According to DFT-HSE06, Nb on Zr's site next to Si on Zr's site in monoclinic ZrO2 (P21/c) (charge 0, spin 1/2, about C1 symmetry, nucleus: Zr with 7 O at 2.03 to 2.31 Å, 3.94 Å from the atom with the most spin) (remark: hardly checked against measurements for such a metal; the isotropic part is numerically unsure by about 3 MHz; the isotropic part lacks core polarization) has a smallest-magnitude principal value of the ⁹¹Zr hyperfine tensor of -5.39 MHz, a zirconium-91 principal hyperfine coupling (intermediate in magnitude) of -5.48 MHz and a zirconium-91 principal hyperfine coupling (largest in magnitude) of -7.16 MHz.